First-principles data

Within r2SCAN meta-GGA, an In atom (with a share of the trapped electrons; neighbours O at 2.14, 2.21, 2.24 and 2.36 Å; nearest metal Ga at 2.80 Å; 1.82 Å from the defect) at an O vacancy (charge 0; the missing O was bonded to 1 In, 1 Ga and 1 Zn; nearest metals Ga at 1.6 Å, In at 1.8 Å, Zn at 1.9 Å, Zn at 3.1 Å and Zn at 3.1 Å) in amorphous InGaZnO4 of low density (5.53 g/cm³) (remark: a learned potential made the glass; includes a lasting rearrangement of the glass) is found to have a sphere-projected s population difference for the same atom (defective minus defect-free) of 0.13.